First-principles data

crystal; space group; system; method; remark; result
Al₃Ru₂; I4/mmm, tetragonal; Os₂Al₃ prototype, [100] tensile loading, all other stresses zero; GGA-PBEsol; -; "tensile Cauchy stress σ at a strain of 12.5% 20.4 GPa; tensile Cauchy stress σ at a strain of 15% 17.9 GPa"
polar orthorhombic (Pca21) Hf0.5Zr0.5O2 with Y on 12.5% of the cation sites and W on 6.25% of the cation sites; -; stress-free, one quasi-random Hf13Zr13Y4W2O64 cell; r2SCAN+rVV10; -; "effective coordination number of W 5.5; average length of bonds to W 1.930 Å; effective coordination number of O 3.2; average length of bonds to O 2.122 Å"
amorphous multicomponent oxide with In, Ga and Zn cations in a mole ratio of 10:1:1; -; "In atom (with a share of the trapped electrons; neighbours O at 2.12, 2.18, 2.31 and 2.33 Å; nearest metal In at 3.03 Å; 3.92 Å from the defect) at interstitial H (charge -1; as a hydroxyl; nearest metals In at 2.6 Å, In at 2.6 Å, In at 2.8 Å, In at 2.9 Å and In at 3.0 Å)"; r²SCAN; "such values missed their lab check, which had only other elements; a learned potential made the glass; it may ionize in a larger cell; metals trap two of the electrons, and in HSE06 such forms are almost never as stable as charge +1; includes a lasting rearrangement of the glass"; "¹¹⁵In NMR quadrupolar coupling parameter C_Q 191 MHz; EFG asymmetry parameter η 0.49"
Mo(110) surface step EtC₅H₄(a) + O(a) → cyclo[C(CHCH₃)CHCHCHCH](a) + OH(a); -; -; optB88-vdW//rev-vdW-DF2; the same calculation in rev-vdW-DF2 missed its lab check; Ea relative to separately adsorbed reactants 1.19 eV
gaseous FeF(CO)3; -; name: tricarbonylfluoroiron; B2GP-PLYP-D3(BJ)//ωB97X-D3(BJ); "not checked against measurements; a ground state's spin is unsure; spin-contaminated"; "vertical ionization energy 8.17 eV; adiabatic IP 7.56 eV; electron affinity at the fixed neutral geometry 1.36 eV; AEA 2.06 eV"
wurtzite Al0.75Sc0.25N with O on 6.25% of the anion sites and compensating vacancies on 2.08% of the cation sites; -; (0001) film at -3% biaxial strain, one quasi-random Al35Sc12N45O3 cell, single domain; GGA-PBEsol; not checked against measurements; "elastic constant C11 325 GPa; elastic constant C12 167 GPa; elastic constant C13 125 GPa; elastic constant C33 302 GPa; elastic constant C44 74 GPa"
elementary step SiI₃N(C(CH₃)(NCH₃))(CH₃)* → SiI₃* + Me-amd* on NiSi(111) with mixed Ni/Si termination; -; Me-amd: N,N'-dimethylacetamidinate; r2SCAN+rVV10//rev-vdW-DF2; "the same calculation in rev-vdW-DF2 missed its lab check; a lower, chelated state may have been missed; a lower path, on which other bonds change too, may exist; only an estimate, as no saddle converged"; activation barrier relative to the adsorbed reactant 0.87 eV
outward diffusion of H at the Rh(100) surface; -; 1.7 H atoms/nm², from its most stable site up to 2.15 Å deep to that on the surface, no tunneling; rev-vdW-DF2 + harmonic transition-state theory; -; "log10 of the rate coefficient in 1/s at 200 °C 9.1; log10 of the rate coefficient in 1/s at 300 °C 9.8; log10 of the rate coefficient in 1/s at 400 °C 10.2"
polar orthorhombic (Pca21) HfO2 with Al on 12.5% of the cation sites, Ce on 6.25% of the cation sites and compensating vacancies on 3.12% of the O sites; -; stress-free, one quasi-random Hf26Al4Ce2O62 cell, single domain, axis 1 the long one and 3 along the polarization as counted from fluorite; GGA-PBEsol; not checked against measurements; "elastic constant C11 315 GPa; elastic constant C22 342 GPa; elastic constant C33 336 GPa; elastic constant C23 113 GPa; elastic constant C13 96 GPa; elastic constant C12 123 GPa"
gas-phase dissociative electron attachment e⁻ + AsMe2Ph → AsMePh⁻ + CH3; -; -; PBE0-D3(BJ)//ωB97X-D3(BJ); not checked against measurements; thermodynamic threshold energy at 0 K 1.42 eV
dissociation of an isolated FeCl(CO)₄ molecule into Fe(CO)₄ and Cl⁻ upon capture of a free electron; -; -; ωB97M-V//ωB97X-D3(BJ); "not checked against measurements; a ground state's spin is unsure"; thermodynamic threshold energy at 0 K -0.35 eV
dissociative (e,2e) reaction of gas-phase BeCl leading to Cl⁺ and atomic Be; -; -; r2SCAN-D4//ωB97X-D3(BJ); not checked against measurements; thermodynamic threshold energy at 0 K 17.37 eV